First-principles data

Task: estimate the r2SCAN with HSE06 band edges result for W on Ta's site in Ca2Ta2O7 [C2/m] (remark: further charges may be stable).
Answer: zero phonon line (hole capture at charge 0) 4.29 eV